Calculated properties

compound, space group, functional, remark, net magnetization [Bohr magnetons per atom]
Rb2HfSe3, Cmcm, r2SCAN+rVV10, -, 0.00
Dy₅Zn₃, I4/mcm, r2SCAN, 4f moments left out, 0.00
CsNdZnTe₃, Cmcm, r2SCAN+rVV10, 4f moments left out, 0.00
orthorhombic CuGeO3, Pmma, r2SCAN+U+rVV10, -, 0.00
Mg₆SiO₈, Fm3̄m, HSE06, -, 0.00
ScRh18Zn10B8, P4/mbm, r2SCAN, -, 0.00
CaGa2Se4, Cccm, r2SCAN, -, 0.00
GeSi₂H, P3̄m1, HSE06, -, 0.00
BaCa₃Ti₄O₁₂, P4/mmm, r2SCAN, -, 0.00
Bi₂MgSnO₆, P2₁/c, r2SCAN+rVV10, -, 0.00
Mg₈Hg₇Zn₁₆SnS₃₂, P4̄2m, r2SCANh, -, 0.00
tetragonal tungsten silicide, I4/mmm, PBEsol, -, 0.00
tau-Ta₂Co₂₁B₆, -, r2SCAN, -, 0.86
LiAu7, Fm-3m, r2SCAN, -, 0.00
silver chromium disulfide, R3m, r2SCAN, -, 0.00
WMo2, Fmmm, r2SCAN, -, 0.00
zinc-blende BeS, F-43m, r2SCAN, -, 0.00
Y2In, P63/mmc, PBEsol, the magnetic order is undecided, 0.11
Sr4Hf3GeO12, P-1, r2SCAN, -, 0.00
BiAl7C32N16H32Br24, C2, r2SCAN+D4, -, 0.00
rhenium tetraphosphide, P1̄, r2SCAN, -, 0.00
Sr2HfS4, Pbam, r2SCAN+rVV10, -, 0.00
neodymium tritelluride, Cmcm, r2SCAN+rVV10, 4f moments left out, 0.00
ScHf3N4, C2/m, r2SCAN, -, 0.00
K₂Si, R3̄m, r2SCAN+rVV10, -, 0.00
TlAg₃Ga₂₀S₃₂, I4̄2m, HSE06, -, 0.00
Ba₁₅CuHf₁₆O₄₈, I4mm, PBEsol, the magnetic order is undecided, 0.01
In₂AlP₃, I4̄m2, HSE06, -, 0.00
NdMg4Ga2, Cmmm, r2SCAN, 4f moments left out, 0.00
CuGaSnS₄, P4₁22, r2SCAN+rVV10, -, 0.00
Sc₅Co, Cmcm, r2SCAN, -, 0.35
Sr16Y7Bi8SnO48, P-1, r2SCANh, -, 0.00